Calculations on Ta on Al's site in alpha-Al2O3 (space group R-3c) (charge -1, spin 3/2, about C3 symmetry, nucleus: Ta with 6 O at 2.11 to 2.16 Å, part of the defect and with the most spin) with PBEsol on HSE06 geometries (remark: transition-metal guests' couplings missed their lab check; much of the isotropic part may be the PAW potential's error; the PAW potential made test molecules' isotropic parts too large; the orbital term is left out, and may be large; the isotropic part lacks core polarization) yield an isotropic hyperfine coupling constant of ¹⁸¹Ta of -277 MHz.